Computed values

crystal; space group; case; method; remark; result; observed
Sc2TeS; P63/mmc; neutral Sc vacancy, 32-atom cell, from the pure elements; r2SCAN; -; formation enthalpy 1.48 eV; -
BaO6Br2; C2/c; neutral O vacancy (site 1 of 3), 36-atom cell; r2SCAN; -; "mean radial shift ⟨Δr⟩ of the defect's first neighbours (negative if inward) 0.027 Å; largest displacement of a host atom 0.373 Å"; -
Cu1 Mo1 Ti2; P4/mmm, #123; substitutional Mg on the Ti site, sublattice concentration 1/16; WC; doubtful: it includes the strain energy of another functional's geometry; substitution energy E_sub 1.06 eV; -
Hf2 Se2 Te4 Ti1; -; substitutional Bi on the Te site (next to 3 Hf) in a sheet, sublattice concentration 1/12; v2-sregTM; -; work function Φ 5.08 eV; -
CdZn6O7; C2; neutral H interstitial, 28-atom cell; r2SCAN; -; largest displacement of a host atom 0.293 Å; -
gray As; -; -; r2SCAN+D3(BJ); -; "lattice parameter a 3.756 Å; c-axis length 10.62 Å; ρ_calc 5.752 g/cm³; average nearest-neighbour interatomic distance 2.512 Å; mean layer spacing 3.540 Å"; a = 3.76, c = 10.555 Å (arsenic structure, 299 K, X-ray diffraction), density = 5.73 g/cm³ (grey, 293 K)
CoNiCu3Al5; P4mm; -; PBEsol; -; bulk modulus B0 150 GPa; -
FeCo3Ni8; P-31m; -; MEAM (force field); without LO-TO splitting; ω_max(Γ) 295 cm-1; -
CdZn2STe2; Imm2; -; Stillinger-Weber (force field); -; bulk modulus B0 60 GPa; -
CaH2O2; P21/c; neutral O vacancy (4-fold site), 40-atom cell; HSE06; -; "calculated maximum bandgap in the neighbourhood of the Fermi energy 5.745 eV; calculated gap between the highest occupied and lowest unoccupied levels 5.745 eV"; -
Na1 Se8 Ti5; C2/m, #12; neutral Ti vacancy (site 3 of 3), supercell size: 28 atoms, reference: pure elements; LDA; doubtful: it includes the strain energy of another functional's geometry; formation enthalpy 2.64 eV; -
Hf1 Si1 Te1; P4/nmm, #129; -; LDA; -; density of states within about 0.4 eV of the Fermi energy 0.209 states/eV per atom; -
Ga2 Mg1 O6 Sn1; R3, #146; neutral Sn-on-Ga antisite (site 1 of 2), 40-site supercell; HSE06; -; "calculated maximum bandgap in the neighbourhood of the Fermi energy 3.909 eV; calculated gap between the highest occupied and lowest unoccupied levels 0.000 eV"; -
Zr3TiTa6Si8; P1; -; HSE06; -; calculated energy band gap 0.00 eV; -
Ca2 Pd2 Si1; Fdd2, #43; neutral Si-on-Pd antisite, supercell size: 30 atoms, reference: pure elements; MS1; doubtful: it includes the strain energy of another functional's geometry; formation enthalpy 1.43 eV; -
AgCu6; Immm; (100) surface, 6.6 Å film; r2SCAN; doubtful; density of states within about 0.2 eV of the Fermi energy 0.275 states/eV per atom; -
La6Sn3O2; I4/mmm; -; PBEsol; -; bulk modulus B0 64 GPa; -
La1 Mg1 N1 O1; Pmc2_1, #26; -; BLYP; -; "calculated maximum bandgap in the neighbourhood of the Fermi energy 1.142 eV; calculated gap between the highest occupied and lowest unoccupied levels 1.142 eV"; -
Al6 Ta1 V1; P4/mmm, #123; substitutional Zr on the Ta site, sublattice concentration 1/4; WC; -; density of states within about 0.4 eV of the Fermi energy 0.277 states/eV per atom; -
C3 Cs1 N3 Ni1 S3; P2_1/c, #14; neutral C vacancy (site 3 of 3), 44-site supercell; PBEsol+U; -; "net spin magnetic moment per cell 8 Bohr magnetons; maximum local spin moment 1.607 Bohr magnetons"; -
(11-20) K1 S2 Sc1 surface; R-3m, #166; 5.7 Å thick film; r2SCAN; -; calculated direct gap Eg,dir 1.831 eV; -
Al4 Ca3 Sn2; P31m, #157; substitutional As on the Sn site, sublattice concentration 1/6; r2SCAN; -; density of states within about 0.4 eV of the Fermi energy 0.318 states/eV per atom; -
C5 Hf2 W1 Zr2; R3m, #160; substitutional Mo on the Hf site (site 2 of 2), sublattice concentration 1/6; r2SCAN; doubtful: the cells may differ in a second way, such as a distortion that only some of them made, so their differences needn't come from the stated change; substitution energy E_sub 2.26 eV; -
Ca2CdO3; Immm; -; SevenNet-l3i5+D3(BJ) (machine-learned potential); -; lowest zone-center optical phonon frequency (negative if imaginary) 116.5 cm-1; -